1. amorphous InGaZnO4 (cooled at 270 K/ps), O atom (bonded to 2 In and 1 Ga; 3.28 Å from the defect) at an O vacancy holding one H (charge -1; as H on metal; the missing O was bonded to 2 In and 1 Ga; nearest metals Zn at 1.7 Å, In at 2.0 Å, In at 2.5 Å, Zn at 3.0 Å and Ga at 3.5 Å): HSE06 on r²SCAN geometries (remark: such values missed their lab check; a learned potential made the glass; it may ionize in a larger cell; metals trap two of the electrons, and in HSE06 such forms are almost never as stable as charge +1) ¹⁷O quadrupolar coupling constant C_Q 5.94 MHz